- a-InGaZnO4 cooled at a rate of 270 × 10¹² K/s, Zn atom (bonded to 5 O at 1.94 to 2.24 Å), defect-free, melt-quenched sample 3: HSE06 on r²SCAN geometries (remark: such values missed their lab check; a learned potential made the glass) ⁶⁷Zn quadrupolar coupling constant C_Q 24.0 MHz